First-principles data

Formula & System & Method & Remark & Lower limit of log10 of the uptake rate on TiN(100) over that on Si3N4 (150 °C) & Lower limit of log10 of the uptake rate on TiN(100) over that on Si3N4 (350 °C) & Upper limit of log10 of the uptake rate on TiN(100) over that on Si3N4 (150 °C) & Upper limit of log10 of the uptake rate on TiN(100) over that on Si3N4 (350 °C) \\
\hline
pristine TiN(100) compared to amorphous Si₃N₄ bearing NH₂ (4.3 nm⁻²) and NH (4.3 nm⁻²) & initial uptake of bis(ethylcyclopentadienyl)ruthenium after the inhibitor 1-hexyne (100 Pa; a full layer wherever it stays), P_prec = 10 Pa & transition-state theory on rev-vdW-DF2//r2SCAN+rVV10 (no better than guessing on published processes) & this method missed its lab check on sticking probabilities; first steps on ideal surfaces, not a film's selectivity; one patch of a glass that a learned potential made; the limits are for a further step that takes 1 s or no time; the slab has a lower form; this approach missed its lab check on selectivity; uptake on Si3N4 is rough; uptake on TiN(100) may be too low & 14.8 & 10.2 & 18.7 & 12.9 \\